| crystal | case | method | remark | solution energy (taking up hexagonal La2O3 and giving off rutile TiO2) [eV per La] | change in vacuum-level discontinuity on dopant incorporation (surface near the dopants minus remote surface) [eV] |
|---|---|---|---|---|---|
| freestanding anatase (I41/amd) TiO2 (101) slab with 6 cation layers | bare 2×1 supercell of 39 Å² with 2 La substituting for Ti and 1 O vacancy, dopants in cation layer 2 from the surface | r2SCAN+rVV10 | not checked against measurements | 0.439 | -0.33 |